First-principles data

Compound & System & Functional & Remark & Result \\
\hline
amorphous In-Ga mixed oxide with a molar In-to-Ga ratio of 1:5 & Ga atom (bonded to 4 O at 1.82 to 1.88 Å), quenched sample no. 2, free of defects & HSE06 on r2SCAN geometries & such values missed their lab check; a learned potential made the glass & quadrupole interaction constant C_Q of the ⁷¹Ga nucleus -13.8 MHz \\
amorphous In-Ga mixed oxide with a molar In-to-Ga ratio of 1:2 & Ga atom (bonded to 5 O; to 4 O without the defect; 2.64 Å from the defect) at interstitial H (charge -1; as a hydroxyl; nearest metals Ga at 2.5 Å, In at 2.6 Å, Ga at 2.6 Å, In at 2.8 Å and Ga at 2.9 Å) & LAK on r2SCAN geometries & such values missed their lab check; a learned potential made the glass; metals trap two of the electrons, and in HSE06 such forms are almost never as stable as charge +1; includes a lasting rearrangement of the glass; the sign means little, as η is near 1 & quadrupole interaction constant C_Q of the ⁷¹Ga nucleus -25.7 MHz \\
a-Ga$_{2}$O$_{3}$ & Ga atom (bonded to 4 O; to 5 O without the defect; 3.81 Å from the defect) at an O vacancy (charge 0; the missing O was bonded to 3 Ga; nearest metals Ga at 1.6 Å, Ga at 1.6 Å, Ga at 3.0 Å, Ga at 3.1 Å and Ga at 3.8 Å) & HSE06 on r2SCAN geometries & such values missed their lab check; a learned potential made the glass & quadrupole interaction constant C_Q of the ⁷¹Ga nucleus -26.6 MHz \\
amorphous InGaZnO4 of low density (5.24 g/cm³) & Ga atom (neighbours O at 1.84, 1.86 and 1.96 Å; H at 1.58 Å; nearest metal In at 2.80 Å; 1.58 Å from the defect) at an O vacancy holding two H (charge 0; as two H on metals; the missing O was bonded to 2 In and 1 Ga; nearest metals Ga at 1.8 Å, In at 2.3 Å, In at 2.4 Å, Ga at 3.2 Å and Ga at 3.4 Å) & HSE06 on r2SCAN geometries & such values missed their lab check; a learned potential made the glass & quadrupole interaction constant C_Q of the ⁷¹Ga nucleus 25.4 MHz; quadrupolar asymmetry 0.11 \\
amorphous Ga-Zn oxide (Ga:Zn = 2:1) & Ga atom (bonded to 5 O; 2.71 Å from the defect) at interstitial H (charge +1; as a hydroxyl; nearest metals Ga at 2.4 Å, Zn at 2.5 Å, Ga at 2.7 Å, Ga at 2.8 Å and Zn at 2.8 Å) & LAK on r2SCAN geometries & such values missed their lab check; a learned potential made the glass & quadrupole interaction constant C_Q of the ⁷¹Ga nucleus -16.0 MHz \\
amorphous In-Ga-Zn-O (In:Ga:Zn = 2:2:1) & Ga atom (bonded to 4 O at 1.82 to 1.90 Å) (the higher in coupling of 2 such), quenched sample no. 4, free of defects & HSE06 on r2SCAN geometries & such values missed their lab check; a learned potential made the glass & quadrupole interaction constant C_Q of the ⁷¹Ga nucleus 17.1 MHz \\
amorphous In-Ga-Zn-O (In:Ga:Zn = 1:4:1) & Ga atom (bonded to 5 O; 3.06 Å from the defect) at an O vacancy (charge +2; the missing O was bonded to 1 In and 2 Ga; nearest metals Ga at 2.1 Å, Ga at 2.3 Å, Ga at 2.5 Å, In at 2.9 Å and Ga at 2.9 Å) & HSE06 on r2SCAN geometries & such values missed their lab check; a learned potential made the glass & quadrupole interaction constant C_Q of the ⁷¹Ga nucleus -17.1 MHz \\
amorphous In-Ga oxide (In:Ga = 3:1) & Ga atom (neighbours O at 1.80, 1.83, 1.86 and 2.10 Å; nearest metal In at 2.92 Å; 3.09 Å from the defect) at an O vacancy (charge +2; the missing O was bonded to 2 In and 1 Ga; nearest metals In at 2.5 Å, In at 2.6 Å, Ga at 2.9 Å, Ga at 3.1 Å and In at 3.5 Å) & LAK on r2SCAN geometries & such values missed their lab check; a learned potential made the glass & quadrupole interaction constant C_Q of the ⁷¹Ga nucleus 30.7 MHz; quadrupolar asymmetry 0.51 \\
amorphous In-Ga-Zn-O (In:Ga:Zn = 1:2:1) & Ga atom (bonded to 5 O at 1.90 to 2.02 Å), quenched sample no. 4, free of defects & r²SCAN & such values missed their lab check; a learned potential made the glass & quadrupole interaction constant C_Q of the ⁷¹Ga nucleus -13.8 MHz; quadrupolar asymmetry 0.86 \\
amorphous In-Ga-Zn oxide (In:Ga:Zn = 1:3:2) & Ga atom (bonded to 5 O at 1.85 to 2.24 Å), defect-free, quenched sample 2 & r2SCAN with semicore states & such values missed their lab check; a learned potential made the glass & quadrupole interaction constant C_Q of the ⁷¹Ga nucleus -18.1 MHz \\
amorphous In-Ga-Zn-O (In:Ga:Zn = 2:3:1) & Ga atom (bonded to 5 O; 2.63 Å from the defect) at an O vacancy (charge +2; the missing O was bonded to 1 In and 2 Ga; nearest metals In at 2.1 Å, Ga at 2.3 Å, Ga at 2.5 Å, Ga at 2.6 Å and Ga at 3.5 Å) & r²SCAN & such values missed their lab check; a learned potential made the glass; the sign means little, as η is near 1 & quadrupole interaction constant C_Q of the ⁷¹Ga nucleus 6.1 MHz; quadrupolar asymmetry 1 \\
amorphous In-Ga-Zn-O (In:Ga:Zn = 2:1:2) & Ga atom (bonded to 4 O; 3.22 Å from the defect) at interstitial H (charge -1; as a hydroxyl; nearest metals Zn at 2.4 Å, Zn at 2.4 Å, Zn at 2.6 Å, In at 2.9 Å and In at 3.0 Å) & r²SCAN & such values missed their lab check; a learned potential made the glass; it may ionize in a larger cell; metals trap two of the electrons, and in HSE06 such forms are almost never as stable as charge +1; includes a lasting rearrangement of the glass & quadrupole interaction constant C_Q of the ⁷¹Ga nucleus -21.1 MHz; quadrupolar asymmetry 0.15 \\